Computed values

Formula; Space group; Functional; Calculated direct band gap [eV]; Calculated Eg (with SOC) [eV]; Calculated lowest direct energy gap with spin–orbit effects [eV]
radium lanthanum platinum oxide (RaLa2PtO5); #127; HSE; 4.02; 3.57; 3.77